Calculated properties

monoclinic HfO2 (101) twin boundary, Si on Hf site, Hf-site substitution at 3.4 Å from the boundary plane, charge 0, 0.82 nm² per solute atom
functional: DFT (r2SCAN)
remark: not checked against measurements
energy of the segregated solute minus that of the solute on a substitutional site in bulk HfO2: -0.02 eV